Simulation summary

DD-r²SCAN run on InGaZnO4 [P2/m], Li on Zn's site next to N on O's site, with its cations ordered, on the O site with 2 Ga + 2 Zn neighbours at a mean 2.03 Å, net spin 2 μB at charge +2 and 1 μB at charge +1, in a metastable form at charge +2 (remark: one charge is never the lowest (negative U); such barriers missed their lab check, and real ones can be far lower) finished: electron capture barrier E_b (classical, CCD, initial charge state q = +2) = 0.16 eV, Marcus electron-capture barrier, q = +2 = 0.17 eV, classical hole capture barrier at charge +1 from the configuration coordinate diagram = 0.00 eV, activation barrier for capture of a hole at charge +1, Marcus model = 0.00 eV